Sn on S's site in free-standing monolayer PdS2 (pentagonal) | DFT-HSE06 (remark: such values missed their lab check) | transition level ε(+1/0) measured from the VBM: -0.25 eV | transition level ε(+1/0) measured down from the CBM: 2.44 eV | vacuum-referenced (+1/0) charge transition level: -6.45 eV | transition level ε(0/-1) measured from the VBM: 1.82 eV | transition level ε(0/-1) measured down from the CBM: 0.37 eV | vacuum-referenced (0/-1) charge transition level: -4.38 eV
amorphous ternary oxide containing indium and zinc in a mole ratio of 1 to 1, O atom (bonded to 1 In and 3 Zn; 3.22 Å from the defect) at an O vacancy holding two H (charge +2; as one H on metal and a hydroxyl; the missing O was bonded to 4 In; nearest metals In at 1.9 Å, In at 2.2 Å, In at 2.3 Å, In at 2.3 Å and Zn at 3.5 Å) | DFT-r2SCAN (remark: not checked against measurements; a learned potential made the glass; without the cell's charged background, about 0.2 eV higher per unit of positive charge; with the core hole its sign may differ) | initial-state O 1s core-level binding energy shift relative to the O average in the defect-free film: 0.06 eV | O 1s binding energy shift in the initial-state approximation, relative to the same atom without the defect: 0.09 eV